DFT results

hybrid DFT (HSE06) predicts that SnCdAg2SeSTe2 in Cm (remark: doubtful: it includes the strain energy of another functional's geometry) has an E_f of -0.36 eV per atom. MS2 predicts that Pd2Fe4Nb5Ti in I4/mmm (remark: doubtful: it includes the strain energy of another functional's geometry) has an E_f of -0.22 eV per atom.